Simulation summary

Formula  Symmetry  Functional  E_form [eV per atom]
SnTa3  Pm-3n  AM05  -0.08
Ag2GeSSe2  Cmc21  r²SCAN  -0.25